Calculated properties

## Li2BeSiTe4 in I-4, Na atom occupying a Li lattice site (site 1 of 2), 1 of 8 replaced
PET-OMat-S+D3(BJ) (machine-learned potential) results
substitutional energy: 0.55 eV

## MoCo2Ni in I-4m2, Fe atom occupying a Mo lattice site, 1 of 9 replaced
MGGAC results
electronic density of states near the Fermi level (within about 0.4 eV): 0.625 states/eV per atom
spin polarization around the Fermi energy: 5.01 %
net spin magnetic moment per cell: 26.82 μ_B
largest local spin magnetic moment μ_spin: 3.129 μ_B

## Bi3SbSe6(010) slab in P2_1/m, 4.1 Å slab
PBEsol results
mean NN distance: 2.639 Å
film thickness (nucleus to nucleus): 3.565 Å
shortest nearest-neighbor distance: 2.594 Å

## Sc2Co3Ga(10-10) slab in P6_3/mmc, 8.6 Å slab
HISS results
electron work function: 3.41 eV

## InAl6P4As3 in R3m, Si atom occupying a P lattice site (site 3 of 4), 1 of 12 replaced
PBEsol results
remark: doubtful: it relaxed to a cell whose proportions differ from the given one's by over 8%
substitutional energy: 2.19 eV

## CaHf4S8 in R-3m
OFR2 results
electronic density of states near the Fermi level (within about 0.4 eV): 0.309 states/eV per atom

## Hf8Sn(100) slab in I4/mmm, 9.5 Å slab
SCAN+rVV10 results
electron work function: 3.66 eV

## Sn3Ge8Si in Cm, neutral Ge-site vacancy (site 8 of 8), 36-atom supercell, referenced to the pure elements
GAM results
remark: doubtful: it includes the strain energy of another functional's geometry
defect formation energy: 0.60 eV

## Pd3In in Pm-3m, Sb atom occupying a Pd lattice site, 1 of 24 replaced
TM results
electronic density of states near the Fermi level (within about 0.4 eV): 0.474 states/eV per atom

## Ga4SiO8(001) slab in C2/m, 22.6 Å slab
r²SCAN+D3(BJ) results
valence band maximum below the vacuum level: 6.92 eV

## InBiS, I atom occupying a S lattice site in a sheet, 1 of 12 replaced
PET-OMAD-S (machine-learned potential) results
substitutional energy: 0.24 eV

## Mg6CuGa2 in P-62m, neutral Ga-on-Mg antisite defect (13-fold site), 27-atom supercell
vdW-DF2 results
electronic density of states near the Fermi level (within about 0.4 eV): 0.391 states/eV per atom